## clean Cu(111) surface, C atom (in C10H14CuO4; bonded to O and 2 C; one of 4 alike) of the adsorbed product of the step Cu(acac)2 → Cu(acac)* + acac*, coverage 1.14 per nm²
r²SCAN ΔSCF on r²SCAN+rVV10 geometries results
remark: its lab check passed, but had no case like this; the product may have lower forms
C 1s core-level binding energy relative to EF (calibrated against one experimental peak): 285.90 eV

## bare GaAs(110), N atom (bonded to 2 C and Ta; one of 4 alike) of intact adsorbed Ta(NMe2)5, coverage 0.74 per nm²
r²SCAN+rVV10 results
r(N-C): 1.45 Å
r(N-Ta): 2.02 Å
vertical position with respect to the top non-H surface atom prior to adsorption: 3.1 Å

## reaction chd* → cyclo[CH2CHCHCHCHCH]* + H* on Mo(110) precovered with 2.3 (Cp) per nm², 1.75 nm² cell, chd: 1,3-cyclohexadiene
r²SCAN+rVV10//rev-vdW-DF2 results
remark: the same calculation in rev-vdW-DF2 missed its lab check on clean surfaces' barriers; the clean surface's cell may differ in width
ΔETS relative to the clean surface (gas-phase reference for both): 0.49 eV

## amorphous HfO₂ (6.7 OH per nm²) after substitution of F for OH at 1.7 per nm², recoil ejection of HfF from the surface, kick along the outward normal to the group HfF as a whole, which has 5 Hf-O bonds to the surface and whose Hf lies 3.22 Å below the highest atom, 1.19 nm² cell at 0 K, one trajectory after a recoil of 17.91 eV
r²SCAN molecular dynamics results
remark: may be off, as the trajectory didn't conserve energy well; a learned potential made the glass
ΔPE at 13.3 fs: 1.85 eV
ΔPE at 26.8 fs: 4.49 eV
ΔPE at 41.8 fs: 6.16 eV
ΔPE at 58.3 fs: 7.89 eV
ΔPE at 77.8 fs: 9.50 eV
ΔPE at 101.8 fs: 10.99 eV

## the gas-phase oxidative addition IrCl(CO)2 + H2 → IrH2Cl(CO)2
ωB97M-V//ωB97X-D3(BJ) results
remark: this method missed its lab check on transition metals' reaction enthalpies
Gibbs free energy change for the reaction at 200 °C and 1 bar: -26.3 kJ mol⁻¹
Gibbs free energy change for the reaction at 300 °C and 1 bar: -13.7 kJ mol⁻¹
Gibbs free energy change for the reaction at 400 °C and 1 bar: -1.2 kJ mol⁻¹

## interstitial H in amorphous In-Al oxide (In:Al = 2:1), mean over sites
DD-PBE0 results
remark: a learned potential made the glass; not checked against measurements; some of its traps are shallow in r2SCAN, and may ionise in a larger cell
E(OH beside 2 trapped e⁻) − E(hydride) at charge -1: -0.44 eV

## SnCl₃ + NSi₂H₆ dissociation channel of the isolated SnCl₃(NSi₂H₆) molecule
CCSD(T)//ωB97X-D3(BJ) results
remark: not checked against measurements
BDE(0 K): 3.50 eV

## single F-for-O substitution in an amorphous oxide with cation composition In:Ga:Zn = 1:2:1, at an O site originally bonded to Ga at 1.95 Å, Ga at 1.98 Å, Zn at 2.03 Å, In at 2.16 Å
HSE06 (relaxed in HSE06) results
remark: a learned potential made the glass; not checked against measurements; one site in one model
Fermi level, counted upwards from the conduction band minimum, at which the ion takes two electrons and parts into a neutral O vacancy and a distant ion (charge +1): 0.62 eV

## A-lanthanum sesquioxide, N–Ge complex (N(O)–Ge(La)), charge +1, spin 1/2, on the O site with 4 La at a mean 2.39 Å, about C1 symmetry, nucleus: Ge with 3 O at 1.78 to 1.82 Å and 1 N at 1.83 Å, part of the defect, 1.83 Å from the atom with the most spin
r²SCAN on HSE06 geometries results
remark: this charge is never the stable one; the isotropic part lacks core polarization
isotropic ⁷³Ge hyperfine constant: 21.7 MHz
⁷³Ge axial hyperfine parameter b (defined by A∥ = a + 2b): -0.61 MHz

## WCl₆(ads) → WCl₅(ads) + Cl(ads) on Si-terminated tetragonal WSi₂(112), N(CH₃)₂-precovered at 3.2 nm⁻², 1.24 nm² cell
RPBE//rev-vdW-DF2 results
remark: any barrier to entering the layer is left out; the top lies below the separated reactants or products
ETS relative to the gas-phase reactant: -0.20 eV

## HI adsorbed on Ru(0001) precovered with 6.9 Cl per nm², 1.02 nm² cell
RPBE//rev-vdW-DF2 results
remark: the same calculation in rev-vdW-DF2 missed its lab check on clean surfaces
binding energy to the surface (negative if bound): 0.61 eV

## tungsten hemicarbide (P3̄1m, no. 162), Cr diffusing by the vacancy mechanism, on W's site, paired with a vacancy of W
DFT (r2SCAN) results
remark: this method missed its lab check
extrinsic diffusion activation energy (fixed vacancy concentration): 2.61 eV